Simulation summary

orthorhombic magnesium cadmium oxide Mg₂CdO₃ (Pmmm, orthorhombic) by HSE06 => calculated band gap 2.7 eV
rhombohedral silver tin antimonide AgSn₂Sb (R3̄m, rhombohedral) by PET-OMat-S (machine-learned potential) => volume 27 Å³/atom
hexagonal titanium rhodium germanide TiRhGe (P6₃/mmc, hexagonal) by PBEsol => density of states within about 0.2 eV of the Fermi level 0.627 states/eV per atom, shear modulus (Hill average) 62.51 GPa, Young's modulus (Hill average) 169.1 GPa, elastic constant C11 338.8 GPa, elastic constant C12 180.0 GPa, elastic constant C13 109.4 GPa
triclinic Hg₄Zn₄Se₇S (P1, triclinic) by HSE06 => volume 26 Å³/atom
tetragonal silver mercury oxide Ag₂HgO₄ (I4₁/a, tetragonal) by r2SCAN+D3(BJ)-ATM => calculated band gap 0.9 eV
Al2PAs (R-3m) by PBEsol => mean electron effective mass 0.18 m_e
cubic strontium magnesium titanium oxide SrMgTi₂O₆ (Fm3̄m, cubic) by PBEsol => mean electron effective mass 0.55 m_e
LaNi2PC (Cmcm) by LDA => density of states within about 0.2 eV of the Fermi level 0.806 states/eV per atom
tetragonal Al₃P₂N (I4̄m2, tetragonal) by PET-OMat-S (machine-learned potential) => volume 17 Å³/atom
rhombohedral Sr₂CuZn intermetallic (R3m, rhombohedral), +2.4% uniaxial strain along [11-20] by vdW-DF3-opt2 => density of states within about 0.2 eV of the Fermi level 0.672 states/eV per atom, mean Fermi velocity 4.979 10⁵ m/s
orthorhombic cesium sodium titanium telluride Cs₂Na₂TiTe₄ (C222, orthorhombic) by DD-RSH-CAM => calculated smallest direct gap 3.226 eV
tetragonal Cs₄RbCuO₂Te (P4/mmm, tetragonal) by PBEsol => volume 35 Å³/atom
Hf5Te (C2/m) by HSE06 => density of states within about 0.2 eV of the Fermi level 0.443 states/eV per atom
rhombohedral magnesium aluminum gallium oxide Mg₃AlGaO₆ (R3m, rhombohedral) by HSE06 => calculated smallest direct gap 4.842 eV
monoclinic zirconium molybdenum sulfide Zr₂MoS₆ (C2/m, monoclinic) by r²SCAN => density of states within about 0.2 eV of the Fermi level 0.344 states/eV per atom, spin polarisation near the Fermi level 99.86 %, largest spin moment on one atom 1.519 μB
Mg6IrRh2 (P-3m1) by PET-OMAD-S (machine-learned potential) (remark: without LO-TO splitting) => highest zone-center phonon frequency 337 cm-1